DFT-r2SCAN predicts that V_O plus 2 N replacing 2 neighboring O, near the a-HfO2/a-InGa3Zn2O8 heterointerface (at a depth of 0.2 Å in amorphous HfO2 from interface 1) (remark: one site in one model; the glass itself may hold the carrier; includes a wider rearrangement of the stack; the same calculation in HSE06 missed its lab check) has a Fermi level above the amorphous InGa3Zn2O8 VBM at which charge states +2 and 0 have equal formation energy of 1.71 eV.
DFT-r2SCAN gives a Ga vacancy with added 3 H near the interface of amorphous Al2O3 on amorphous InGa3Zn2O8 (2.2 Å into the amorphous InGa3Zn2O8 from interface 1) (remark: one site in one model; one charge is only metastable; the glass itself may hold the carrier; includes a wider rearrangement of the stack; the same calculation in HSE06 missed its lab check) a Fermi level above the amorphous InGa3Zn2O8 VBM at which charge states +1 and 0 have equal formation energy of -0.48 eV.